MACE-MPA-0 (machine-learned potential) gives orthorhombic VAlO3 (Pnma) (remark: doubtful: it relaxed to a cell whose proportions differ from the given one's by over 8%) an energy relative to the R32 structure of 60.56 meV/atom.